| Compound | Space group | Theory | K_0 [GPa] |
|---|---|---|---|
| HfZrTiSe₆ | P312, No. 149 | HSE06+D3(BJ) | 45 |
| SrYAuSTe₂ | Cmcm, No. 63 | DFT-PBEsol | 52 |